{"compound": "β-Si3N4", "system": "pair made of O incorporated on the N sublattice and P incorporated on the Si sublattice (ON–PSi), charge +1, spin 1/2, on the N site with 3 Si at a mean 1.73 Å, about Cs symmetry, nucleus: Si with 4 N at 1.72 to 1.78 Å, 3.07 Å from the atom with the most spin, mean of 2 alike", "method": "PBEsol on HSE06 geometries", "remark": "this charge is never the stable one; the isotropic part lacks core polarization", "isotropic part of the ²⁹Si hyperfine tensor [MHz]": -8.32, "²⁹Si dipolar hyperfine coupling T (A∥ = a_iso + 2T) [MHz]": -1.16}
{"compound": "Si", "system": "pair made of B at a substitutional site and Ga at a substitutional site (BSi–GaSi), charge -1, spin 1/2, about C3v symmetry, nucleus: Si with 3 Si at 2.34 to 2.37 Å and 1 Ga at 2.43 Å, 3.96 Å from the atom with the most spin, mean of 3 alike", "method": "HSE", "remark": "probably depends on the cell's size; the isotropic part lacks core polarization", "isotropic part of the ²⁹Si hyperfine tensor [MHz]": -2.15, "²⁹Si dipolar hyperfine coupling T (A∥ = a_iso + 2T) [MHz]": -2.87}
{"compound": "HfSiO4", "space_group": "I41/amd", "system": "N on O's site, charge 0, spin 1/2, about Cs symmetry, nucleus: Si with 3 O at 1.62 Å and 1 N at 1.71 Å, 1.71 Å from the atom with the most spin", "method": "r²SCAN on HSE06 geometries", "remark": "the isotropic part lacks core polarization", "isotropic part of the ²⁹Si hyperfine tensor [MHz]": 36.1, "²⁹Si dipolar hyperfine coupling T (A∥ = a_iso + 2T) [MHz]": 0.96}
{"compound": "alpha-quartz SiO2", "system": "pair made of C incorporated on the Si sublattice and the Si vacancy (CSi–VSi), charge -3, spin 1/2, about C1 symmetry, nucleus: Si with 4 O at 1.60 to 1.64 Å, 1.6 Å from the atom with the most spin", "method": "r²SCAN on HSE06 geometries", "remark": "HSE06, which gave the structure, may spread the hole too far; the isotropic part lacks core polarization", "isotropic part of the ²⁹Si hyperfine tensor [MHz]": 32.4, "²⁹Si dipolar hyperfine coupling T (A∥ = a_iso + 2T) [MHz]": -2.30}
{"compound": "orthorhombic Si2N2O", "space_group": "Cmc2_1, No. 36", "system": "Fe incorporated on the Si sublattice (FeSi), charge -1, spin 5/2, about C1 symmetry, nucleus: Si with 1 O at 1.63 Å and 3 N at 1.67 to 1.74 Å, 2.98 Å from the atom with the most spin, mean of 2 alike", "method": "HSE", "remark": "the isotropic part lacks core polarization", "isotropic part of the ²⁹Si hyperfine tensor [MHz]": -3.00, "²⁹Si dipolar hyperfine coupling T (A∥ = a_iso + 2T) [MHz]": -0.57}
{"compound": "4H-SiC", "space_group": "P63mc", "system": "interstitial O next to interstitial O, 4H polytype, charge -1, spin 1/2, about C1 symmetry, nucleus: Si with 1 O at 1.81 Å and 4 C at 1.90 to 2.00 Å, 2.0 Å from the atom with the most spin", "method": "HSE", "remark": "this charge is never the stable one; the isotropic part lacks core polarization", "isotropic part of the ²⁹Si hyperfine tensor [MHz]": 11.4, "²⁹Si dipolar hyperfine coupling T (A∥ = a_iso + 2T) [MHz]": -2.89}